a-SiOₓ (x = 1.75, Si40O70 model), one He atom, min.-energy site, 1 cell, d(center–nearest atom) = 3.16 Å in pristine glass, min. contact d(He···O) = 3.15 Å by PBE0-D3(BJ) on r2SCAN+rVV10 geometries (remark: not checked against measurements; the glass is a bond-switching model) → E_sol (vs. free gas, < 0 if bound) -0.04 eV
cubic CoSi in P213, S bound to the Si vacancy, S coordination: 7 Co + 6 Si, incl. E_f of the Si vacancy, μ_S from S2(g), μ_Si from elemental Si by RPBE on rescaled r2SCAN geometries (remark: not checked against measurements) → E_sol (no ZPE) 1.84 eV, solution energy E_sol with r²SCAN ZPE 1.87 eV
trigonal Ni2Al3 in P-3m1, ruthenium atom occupying a nickel lattice site by optB86b-vdW on r2SCAN geometries (remark: not checked against measurements) → Ru impurity formation energy, referenced to bulk Ru and bulk Ni 0.57 eV
cubic Ta in Im-3m, substitutional chromium impurity by RPBE on r2SCAN geometries (remark: not checked against measurements) → E_sol(Cr) vs. bulk Cr 0.38 eV
trigonal V2N in P-31m, calcium atom occupying a vanadium lattice site, rich limits from the elemental reference phases or the onset of spontaneous vacancy formation, neglecting secondary compound phases by optB86b-vdW on r2SCAN geometries (remark: not checked against measurements) → heat of solution of bulk calcium at the V-rich limit 2.91 eV, heat of solution of bulk calcium at the N-rich limit 1.26 eV
cubic WN in Pm-3m, chromium in an interstitial position by optB86b-vdW on r2SCAN geometries (remark: not checked against measurements) → E_sol(Cr) vs. bulk Cr -0.54 eV
cubic OsAl in Pm-3m, Ar bound to the Os vacancy, Ar coordinated by 8 Al and 6 Os, vacancy formation energy included, Ar referenced to Ar gas and removed Os to elemental Os by r2SCAN+rVV10 on rescaled r2SCAN geometries (remark: not checked against measurements) → E_sol (no ZPE) 7.39 eV, solution energy E_sol with r²SCAN ZPE 7.42 eV
an extra Ti atom in amorphous SiO2, charge +1, Fermi level at mid-gap, mean over cells' lowest sites by DD-PBE0 on r2SCAN geometries (remark: not checked against measurements; a learned potential made the glass) → solution energy relative to a free Ti atom -3.87 eV
hexagonal Ta5N6 in P63/mcm, oxygen in an interstitial position, most favorable position, O surrounded by 3 Ta and 4 N atoms, with respect to O in gaseous O2 by r2SCAN meta-GGA (remark: not checked against measurements; the real crystal is probably full of vacancies, unlike this ideal one) → E_sol (no ZPE) 0.68 eV, zero-point-corrected energy of solution ΔE_sol 0.74 eV
cubic NiSi2 in Fm-3m, zinc in an interstitial position by PBEsol on r2SCAN geometries (remark: not checked against measurements; it pushes an atom of Si off its site) → E_sol(Zn) vs. bulk Zn 3.34 eV
added In atom in a-TiO2, +3 charge state, Fermi level at the middle of the gap, averaged over supercells using the most stable site in each by PBEsol on r2SCAN geometries (remark: not checked against measurements; a learned potential made the glass) → solution energy with bulk indium as the reference state -2.74 eV, solution energy relative to a free In atom -5.46 eV
added Rh atom in a-Al2SiO5, +1 charge state, Fermi level at the middle of the gap, averaged over supercells using the most stable site in each by r2SCAN+rVV10 on r2SCAN geometries (remark: not checked against measurements; a learned potential made the glass) → solution energy with bulk rhodium as the reference state 2.69 eV, solution energy relative to a free Rh atom -3.09 eV
amorphous phase of GeS2, one triplet O2 molecule, min.-energy site, 1 cell, d(center–nearest atom) = 3.28 Å in pristine glass, min. contact d(O···Ge) = 3.02 Å by PBE0-D3(BJ) on r2SCAN+rVV10 geometries (remark: not checked against measurements; a learned potential made the glass; the search can miss sites where the gas takes an electron or reacts) → E_sol (vs. free gas, < 0 if bound) -0.14 eV
AuAl2 in Fm-3m, Sb on Al's site by RPBE on r2SCAN geometries (remark: not checked against measurements) → Sb impurity formation energy, referenced to bulk Sb and bulk Al 1.36 eV
an extra Sb atom in amorphous Ir45Ta55, relaxed from the largest voids, mean over sites by PBEsol on r2SCAN geometries (remark: not checked against measurements; a learned potential made the glass) → solution energy with bulk antimony as the reference state 0.61 eV, solution energy at the transition state of the lowest-barrier hop (bulk Sb reference) 2.26 eV
added K atom in a-ZrB2, seeded in the largest open-volume sites and relaxed, site-averaged by PBEsol on r2SCAN geometries (remark: not checked against measurements; a learned potential made the glass) → solution energy with bulk potassium as the reference state 3.98 eV
hexagonal Hf in P63/mmc, carbon in an interstitial position, C at the most stable site, with 6 Hf neighbors, diamond reference by RPBE on rescaled r2SCAN geometries (remark: the same calculation in r2SCAN missed its lab check on heats of solution) → E_sol (no ZPE) -1.88 eV
tetragonal IrO2 in P42/mnm, iodine in an interstitial position, lowest-energy site, I coordinated by 3 O and 1 Ir, host Ir atoms relaxed off their lattice sites, I supplied by HI releasing H2 by PBEsol on rescaled r2SCAN geometries (remark: not checked against measurements; the small cell strains the interstitial, raising its energy) → E_sol (no ZPE) 8.32 eV, solution energy E_sol with r²SCAN ZPE 8.35 eV
hexagonal Ti5Si3 in P63/mcm, carbon in an interstitial position, C at the most stable site, with 6 Ti neighbors, diamond reference by PBEsol on rescaled r2SCAN geometries (remark: not checked against measurements) → E_sol (no ZPE) -2.00 eV
hexagonal TaSi2 in P6222, calcium atom occupying a silicon lattice site by r2SCAN meta-GGA (remark: not checked against measurements) → Ca impurity formation energy, referenced to bulk Ca and bulk Si 3.58 eV
cubic Al in Fm-3m, substitutional nickel impurity by r2SCAN meta-GGA (remark: not checked against measurements) → E_sol(Ni) vs. bulk Ni -0.79 eV
added B atom in a-Zr41Si11N48, seeded in the largest open-volume sites and relaxed, site-averaged by RPBE on r2SCAN geometries (remark: not checked against measurements; a learned potential made the glass) → solution energy with bulk boron as the reference state 0.58 eV
orthorhombic TiSi2 in Cmcm, lanthanum atom occupying a silicon lattice site, lowest-energy inequivalent site, rich limits bounded by the elemental phases or spontaneous vacancy formation, competing compounds not considered by RPBE on r2SCAN geometries (remark: not checked against measurements) → heat of solution of bulk lanthanum at the Ti-rich limit 2.92 eV, heat of solution of bulk lanthanum at the Si-rich limit 3.61 eV
added Ta atom in a-Ni60Nb40, seeded in the largest open-volume sites and relaxed, site-averaged by r2SCAN meta-GGA (remark: not checked against measurements; a learned potential made the glass) → solution energy with bulk tantalum as the reference state 0.63 eV, solution energy at the transition state of the lowest-barrier hop (bulk Ta reference) 2.26 eV